{"formula": "cubic SnSiO₄", "sg": "F4̄3m, #216", "xc": "DFT-PBE", "mass density [g/cc]": 2.559, "average nearest-neighbour interatomic distance [Å]": 1.671}